First-principles data

r2SCAN molecular dynamics run on reconstructed bare m-HfO2 (001), with O swapped for 2 Cl at 2.8 nm⁻², recoil ejection of Cl from the surface, outward normal impulse on the chlorine atom, bound to the surface via 3 hafnium neighbors and recessed 2.26 Å from the highest atom, recoil energy 7.568 eV, one trajectory in a 1.06 nm² cell at 0 K finished: force pulling the Cl back (at 73.26 fs) = 0.93 eV/Å, force pulling the Cl back (at 89.57 fs) = 0.60 eV/Å, force pulling the Cl back (at 104.3 fs) = 0.41 eV/Å